monoclinic ZrO$_2$, complex formed by lanthanum at the zirconium position and a vacant oxygen site, charge 0, spin 1/2, on the O site with 3 Zr at a mean 2.09 Å, about C1 symmetry, nucleus: Zr with 6 O at 2.03 to 2.28 Å, with the most spin
functional: DD-PBE0 on HSE06 geometries
remark: hardly checked against measurements for such a metal; much of the isotropic part may be the PAW potential's error; the isotropic part is numerically unsure by about 3 MHz; the orbital term is left out, and may be large; the isotropic part lacks core polarization
a$_{iso}$(⁹¹Zr): -50.6 MHz